Simulation summary

According to harmonic transition-state theory on r2SCAN+rVV10//rev-vdW-DF2, *COOH → *CO2 + *H over Ir(100) (remark: the same calculation in rev-vdW-DF2 missed its lab check on barriers) has a log10 k_f(200 °C) in s⁻¹ of 2.5, a log10 k_f(300 °C) in s⁻¹ of 4.4, a log10 k_f(400 °C) in s⁻¹ of 5.6 and a log10 k_b (s⁻¹ per site, unit coverages) at 300 °C of 4.4. According to LAK with a full core hole on r2SCAN geometries, the mean spectrum of 8 random O atoms in amorphous ternary oxide containing gallium and zinc in a mole ratio of 1 to 1 (defect-free, quenched sample 8, 1 eV broadening, energy scale calibrated to ZnO's measured peak) (remark: such values missed their lab check; a learned potential made the glass) has an O K-edge absorption onset at a cross section of 0.25 Mb of 532.44 eV, a center of gravity of the O K-edge absorption from 528 to 548 eV of 538.49 eV and an O K-edge absorption peak energy (single peak) of 534.7 eV. According to transition-state theory on HSE06//r2SCAN+rVV10, a lone Sn atom adsorbed on H-covered Si(100)-2×1 (two H per dimer, one on each Si atom) (remark: the same calculation in r2SCAN+rVV10 missed its lab check on barriers; assumes that the spin changes freely along the path; the prefactor is assumed, and may be tenfold off) has a jump rate per path along the easiest diffusion direction at 25 °C of 7.6e-15 s⁻¹, a jump rate per path along the easiest diffusion direction at 100 °C of 2.4e-09 s⁻¹, a jump rate per path along the easiest diffusion direction at 250 °C of 0.0050 s⁻¹ and a jump rate per path along the easiest diffusion direction at 400 °C of 17 s⁻¹. According to r2SCAN on r2SCAN+rVV10 geometries, the adsorbed product of the step SiH2Cl2 → SiH2Cl* + Cl* on pristine Cu(100) (coverage 0.99 per nm²) (remark: the product may have lower forms) has a Φ_(surface+adsorbate) of 4.89 eV. At the RPBE on rescaled r2SCAN geometries level, an extra F atom in amorphous W64B20N16 (mean over cells, most stable site half filled in equilibrium with ideal F2 gas) (remark: not checked against measurements; a most stable site has a host atom moved to another place, and a lower one may have been missed; a site's energy may be too low, if the glass itself settled; a cell of the glass isn't fully settled; a learned potential made the glass) shows a log₁₀[p_gas(25 °C)/bar] of -55.9, a log₁₀[p_gas(100 °C)/bar] of -43.0 and a log₁₀[p_gas(400 °C)/bar] of -20.2. At the rev-vdW-DF2 level, the elementary step Si2Cl6* → SiCl2SiCl3* + Cl* on the Ir-precovered (19.1 per nm²) Si-terminated IrSi(011) surface, axes b < a < c (1.57 nm² cell) (remark: this method missed its lab check on clean surfaces' barriers; the surface itself rearranges; the saddle is mainly another motion than the bond's breaking) shows an activation energy from the adsorbed reactant of 0.13 eV and an E_TS relative to the gas-phase reactant of -0.73 eV. At the PBEsol ΔSCF on r2SCAN+rVV10 geometries level, a C atom (in C4H14N3Ti; bonded to 3 H and N; one of 4 alike) of the adsorbed product of the step N-Ti(NMe2)3* + NH3 → N-Ti(NH2)(NMe2)2* + HNMe2 (earlier: Ti(NMe2)4 binds at N-H and loses NMe2 as HNMe2) on β-Si3N4(0001) slab terminated by 6.0 NH2 and 6.0 NH per square nanometer of surface (coverage 0.67 per nm²) (remark: not checked against measurements; the product may have lower forms) shows a shift of the C 1s binding energy relative to C bonded to 3 H and N in gaseous Ti(NMe2)4, mean over 8 alike atoms of -1.03 eV. At the transition-state theory on ωB97M-V//r2SCAN+rVV10 level, the ligand transfer F* + B(CH3)3 → CH3* + BF(CH3)2, which hands CH3 to a top Zr atom (originally bonded to 6 F) on ZrF4 (β polymorph), (-111) surface (1.80 nm² cell) (remark: r2SCAN+rVV10 missed its lab check on barriers; a lower path may exist; the products lie above the transition state) shows a log10 of the gas-surface reaction rate per open site in s⁻¹ at 1 Torr and 150 °C, gas phase as the initial state of -8.7, a log10 of the gas-surface reaction rate per open site in s⁻¹ at 1 Torr and 250 °C, gas phase as the initial state of -7.0, a log10 of the gas-surface reaction rate per open site in s⁻¹ at 1 Torr and 350 °C, gas phase as the initial state of -5.9, a log10 of the rate coefficient in s⁻¹ for crossing the activation barrier from the adsorbed state, 150 °C of -1.2, a log10 of the rate coefficient in s⁻¹ for crossing the activation barrier from the adsorbed state, 250 °C of 1.0 and a log10 of the rate coefficient in s⁻¹ for crossing the activation barrier from the adsorbed state, 350 °C of 2.5. According to r2SCAN on HSE06 geometries, Se on O's site in monoclinic ZrO2 (space group P21/c) (charge -1, spin 1/2, on the O site with 3 Zr at a mean 2.09 Å, about C1 symmetry, nucleus: O with 4 Zr at 2.14 to 2.28 Å, 2.14 Å from the atom with the most spin) has an e²qQ/h for ¹⁷O of -0.40 MHz and an atomic spin population (Voronoi partitioning) of 0.063 electrons. According to RPBE//r2SCAN+rVV10, the ligand transfer F* + B(OCH3)3 → OCH3* + BF(OCH3)2, which hands OCH3 to a top Zn atom (originally bonded to 4 F and 1 O) on fluorinated wurtzite ZnO (10-10) surface with an F coverage of 11.9 nm⁻² (1.34 nm² cell) (remark: r2SCAN+rVV10 missed its lab check on barriers; a higher saddle may lie on the way; a lower path may exist; the saddle covers only a later part of the step; the surface is metastable, as it has a lower form) has an energy of the transition state relative to the isolated reactants of 1.38 eV. According to r2SCAN+rVV10, the ligand transfer Cl* + HCOOH → HCOO* + HCl, which hands HCOO to a top Ga atom (originally bonded to 3 N and 2 Cl) on GaN(0001) with 3 Cl per 4 outermost Ga atoms (1.05 nm² cell) (remark: the polar slab has an unscreened field) has a ZPE(TS) − ZPE(adsorbed state) of -0.17 eV, a zero-point correction to the apparent activation barrier, measured from the separated reactants of -0.06 eV and a ΔZPE of adsorption before reaction of 0.1 eV. At the r²SCAN level, the complex formed by a P substitutional on Ge and a Hf substitutional on Ge in hexagonal germania (charge +1, C1 symmetry, local vibrational mode: the 9th highest of 9, in a phonon gap) shows a fraction of the mode's kinetic energy on an O atom 1.55 Å from the defect's P (smaller fraction of 2 such atoms) of 0.07. According to optB88-vdW//rev-vdW-DF2, the ligand-release step Mo((CH3)3CN)2(N(CH3)2)2_ads → Mo((CH3)3CN)(N(CH3)2)2_ads + (CH3)3CN_ads on B-precovered Mo(321) (16.2 B per nm²) (1.67 nm² cell) (remark: the same calculation in rev-vdW-DF2 missed its lab check on clean surfaces' barriers; the barrier may be far too high, as the path may not begin at the reactant's lowest pose; the surface itself rearranges; only an estimate, as no saddle converged) has an E_TS relative to the gas-phase reactant of -3.57 eV. At the HSE06 level, interstitial C near the interface of nitrided SiO2 on the polar faces of 4H-SiC (0.6 Å into the amorphous SiO2 from interface 2, the C face, (000-1), of 4H-SiC against nitrided SiO2, bonded to 1 C + 1 O at charge +2, bonded to 1 C + 1 O + 1 Si at charge -2) (remark: one site in one model; includes a wider rearrangement of the stack; this method missed its lab check) shows an effective correlation energy U for defect charge q = +1 of -0.61 eV. According to GGA-PBEsol, a lone Zn atom adsorbed on H-covered Ge(100)-2×1 (two H per dimer, one on each Ge atom) (remark: the same calculation in r2SCAN+rVV10 missed its lab check on barriers) has a lowest hopping diffusion barrier of 0.236 eV and a hopping diffusion barrier E_hop along the next-easiest direction after the easiest of 0.261 eV. According to r2SCAN+rVV10, one triplet O2 molecule in vitreous Hf2Si2O5N2 (at one cell's bottleneck, centred 1.23 Å from the nearest atom of the undisturbed glass, closest contact O to Hf 2.16 Å) (remark: not checked against measurements; a learned potential made the glass; bonds of the glass change; the search can miss sites where the gas takes an electron or reacts; for the intact gas, which may also react with the glass; what the saddle joins is unconfirmed; the gas is partly an ion, which semilocal DFT favours; some of the gas's spin passes to the glass; the top is approximate, as no saddle converged) has an activation energy of permeability (peak of the lowest-barrier path across the glass, gas-phase reference) of 2.26 eV, a diffusion activation energy E_D (maximum along the most favourable pathway through the glass, measured from the most stable site) of 2.79 eV and a zero-point energy correction to the permeation barrier of 0.05 eV.